First-principles data

At the r2SCAN on HSE06 geometries level, the niobium–vacancy complex (Nb_Zr–Va_O) in monoclinic ZrO₂ (charge +2, spin 1/2, on the O site with 3 Zr at a mean 2.09 Å, about C1 symmetry, nucleus: O with 1 Nb at 1.93 Å and 2 Zr at 2.18 to 2.24 Å, 1.93 Å from the atom with the most spin) (remark: in a test radical the isotropic part was over 25% off the all-electron value) shows an a_iso(¹⁷O) of 1.29 MHz and an axial component of the ¹⁷O hyperfine tensor, (A∥ − A_iso)/2 of -2.84 MHz.